{"formula": "Hf3SiN2(20-21) slab", "sg": "P6_3/mmc, No. 194", "xc": "PBEsol", "surface energy per unit area [J/m2]": 1.96}
{"formula": "BaCuIn3", "sg": "I4mm, No. 107", "xc": "r2SCAN+rVV10", "mean atomic volume [Å3/atom]": 25.9}
{"formula": "LiNi4Cu7", "sg": "P-1, No. 2", "xc": "RPBE", "remark": "−0.57 eV and −0.69 eV on other faces", "E_ads(CO) − E_ads(COOH) (RPBE) [eV]": -0.99}
{"formula": "PbTiO4", "sg": "Cmmm, No. 65", "xc": "HSE06", "computed Eg^dir [eV]": 2.45, "density [g/cm³]": 7.37}